Computed values

Task: estimate the r2SCAN meta-GGA result for quadruple perovskite YCu3Fe4O12 (space group Im-3).
Answer: ρ 5.98 g/cm³, decomposition energy ΔE_d (compound minus competing phases) 10 meV/atom, cohesive energy per atom 5.00 eV/atom and density of states at the Fermi energy 0.17 per eV per atom